AlPdZr2, film with its surfaces parallel to the (110) planes, ~11 Å thick, outermost Al replaced by Ga by r2SCAN meta-GGA -> near-Fermi-level density of states (DOS, window half-width ≈ 0.2 eV) 0.730 states/eV per atom
orthorhombic Rh2MgSi (001) [#63], film 7.0 angstroms in thickness by r²SCAN+rVV10 -> near-Fermi-level density of states (DOS, window half-width ≈ 0.2 eV) 0.418 states/eV per atom
hexagonal SnIrLa (10-10) [#189], film 6.4 angstroms in thickness by r²SCAN+SOC -> near-Fermi-level density of states (DOS, window half-width ≈ 0.2 eV) 0.703 states/eV per atom
tetragonal Ni2WTi3 (110) [#123], film 8.7 angstroms in thickness by HSE06 hybrid DFT -> near-Fermi-level density of states (DOS, window half-width ≈ 0.2 eV) 0.829 states/eV per atom
rhombohedral NiB4 (11-20) [#166], film 7.2 angstroms in thickness by HSE12s -> near-Fermi-level density of states (DOS, window half-width ≈ 0.2 eV) 0.116 states/eV per atom
tetragonal MnGe2 (100) [#140], film 11.7 angstroms in thickness by HSE06 hybrid DFT -> near-Fermi-level density of states (DOS, window half-width ≈ 0.2 eV) 0.302 states/eV per atom, spin polarization ratio near the Fermi energy -14.32 %, maximum site-projected spin moment 4.096 μ_B
Ta4WC5 [C2/m], (100) surface, 9.0 Å film by DFT (PBEsol) -> near-Fermi-level density of states (DOS, window half-width ≈ 0.2 eV) 0.414 states/eV per atom
GaZn2Y, film with its surfaces parallel to the (10-10) planes, about 7 Å thick, orientation given in the ordered crystal's axes, with dysprosium in place of the outermost yttrium by r2SCAN meta-GGA -> near-Fermi-level density of states (DOS, window half-width ≈ 0.2 eV) 0.712 states/eV per atom, spin polarization ratio near the Fermi energy -41.51 %, maximum site-projected spin moment 4.634 μ_B
orthorhombic RuTa11 (001) [#71], film 20.6 angstroms in thickness by DFT (PBEsol) -> near-Fermi-level density of states (DOS, window half-width ≈ 0.2 eV) 1.011 states/eV per atom
tetragonal ZnCuHf4 (101) [#124], film 7.9 angstroms in thickness by DFT (PBEsol) -> near-Fermi-level density of states (DOS, window half-width ≈ 0.2 eV) 1.049 states/eV per atom
monoclinic SnZrTe4 [#10], 2D form, 1-layer-thick film by rVV10 (remark: doubtful) -> near-Fermi-level density of states (DOS, window half-width ≈ 0.2 eV) 0.393 states/eV per atom
LiC12 [P6/mmm], sheet, 3 layers by r²SCAN+D4 -> near-Fermi-level density of states (DOS, window half-width ≈ 0.2 eV) 0.133 states/eV per atom
orthorhombic AgIrMoW [#51] by HSEsol -> near-Fermi-level density of states (DOS, window half-width ≈ 0.2 eV) 0.460 states/eV per atom
monoclinic ordered Cd0.8Hg0.2O [#12] by optPBE-vdW -> near-Fermi-level density of states (DOS, window half-width ≈ 0.2 eV) 0.297 states/eV per atom
rhombohedral MoAg2Br6 [#148], 2D form, 2-layer slab by DFT-LDA -> near-Fermi-level density of states (DOS, window half-width ≈ 0.2 eV) 0.562 states/eV per atom, spin polarization ratio near the Fermi energy 99.49 %, maximum site-projected spin moment 1.683 μ_B
orthorhombic GaIn2Ba (010) [#38], film 10.1 angstroms in thickness by HSE06 hybrid DFT (remark: doubtful) -> near-Fermi-level density of states (DOS, window half-width ≈ 0.2 eV) 0.358 states/eV per atom